Simulation summary

[r²SCAN] Pd2AlSn3 (Pn-3m) (remark: doubtful): density of states within about 0.4 eV of the Fermi level = 0.366 states/eV per atom, energy of mixing from PdAl2 and PdSn2 in the Fm-3m structure = 32.38 meV/atom
[LDA (VWN)] BaY3Al8 (P3m1): density of states within about 0.4 eV of the Fermi level = 0.557 states/eV per atom
[PBEsol+D3] Au3Ga3SSe5 (Cm), constrained to the In3Ga3SSe5 lattice: density of states within about 0.4 eV of the Fermi level = 0.315 states/eV per atom
[optB88-vdW] Rh5Co (P4/mmm): density of states within about 0.4 eV of the Fermi level = 1.413 states/eV per atom, largest spin moment on one atom = 1.441 μB